Cd4MgSe5 [R3m], mobile holes (h⁺); r2SCAN + spin-orbit coupling; Seebeck coefficient at room temperature and a carrier concentration of 1e+18 cm⁻³: 456 μV K⁻¹; Seebeck coefficient at room temperature and a carrier concentration of 1e+19 cm⁻³: 263 μV K⁻¹; Seebeck coefficient at room temperature and a carrier concentration of 1e+20 cm⁻³: 113 μV K⁻¹; Seebeck coefficient at room temperature and a carrier concentration of 1e+21 cm⁻³: 44 μV K⁻¹
C12H21N2NaS [P-1], electrons; HSE06 + spin-orbit coupling (remark: The electrons are so heavy that they may hop rather than move in bands, which the calculation assumes); Seebeck coefficient at 900 K and a carrier concentration of 1e+18 cm⁻³: -776 μV K⁻¹; Seebeck coefficient at 900 K and a carrier concentration of 1e+19 cm⁻³: -578 μV K⁻¹; Seebeck coefficient at 900 K and a carrier concentration of 1e+20 cm⁻³: -379 μV K⁻¹; Seebeck coefficient at 900 K and a carrier concentration of 1e+21 cm⁻³: -182 μV K⁻¹
Mn3Sr4O10 [Cmce], absolute temperature 300 K; r2SCAN+U; cubic anharmonicity of the forces at classical thermal amplitudes as a percentage of the harmonic term: 14; percentage contribution of four-phonon processes to the scattering of heat-carrying phonons: 14; percentage contribution of tunneling to thermal conductivity: 26
thortveitite-type Mg2As2O7 [C2/m]; r2SCAN; bulk modulus B: 114 GPa